DFT results

The (010) surface of V3W3Cr2 [Immm, No. 71] (film thickness 4.3 Å) was studied in GGA-PBEsol, where its computed band gap Eg equals 0.0 eV.
The (010) surface of KHO [P21/c, No. 14] (film thickness 5.9 Å) was studied in HSEsol, where its computed band gap Eg equals 4.3 eV.
ordered BaInAs0.5P0.5 [Pmn21, No. 31] was studied in sX-LDA, where its computed band gap Eg equals 0.0 eV.
Within HSE, LaCdInGaAl4 [P4mm, No. 99] is found to have a computed band gap Eg of 0.0 eV.
Within GGA-PBEsol, the (001) surface of CoGeO3 [C2/c, No. 15] (film thickness 4.9 Å) is found to have a computed band gap Eg of 0.4 eV.
YIrBi [P-62m, No. 189] was studied in r²SCAN, where its computed band gap Eg equals 0.0 eV.
CdZn2Se3 [Cc, No. 9] was studied in GGA-PBEsol, where its computed band gap Eg equals 0.9 eV.
A sheet of BaSbSe2F [P21/c] (2 layers) was studied in rVV10, where its computed band gap Eg equals 0.9 eV.